With r2SCAN+rVV10, we obtain for KTl3Br4 (#221) a magnetization M of 0.00 μ_B/atom. Calculations on SmHg2 (#191) with r²SCAN (remark: 4f moments left out; the magnetic order is undecided) yield a magnetization M of 0.07 μ_B/atom. With PBEsol, we obtain for VCo3Be2 (#164) a magnetization M of 0.00 μ_B/atom. With r2SCAN+D4, we obtain for CuGa6Sb7Te8Cl24 (P-1) a magnetization M of 0.00 μ_B/atom. Calculations on Hf2BeP2 (#194) with r²SCAN yield a magnetization M of 0.00 μ_B/atom. With r²SCAN, we obtain for La2NbSiN5 (#9) a magnetization M of 0.00 μ_B/atom. Calculations on Rb2LiScSb2 (P-4m2) with r²SCAN yield a magnetization M of 0.00 μ_B/atom. Calculations on Ti3Ni3Si2B (P-62m) with r²SCAN yield a magnetization M of 0.00 μ_B/atom.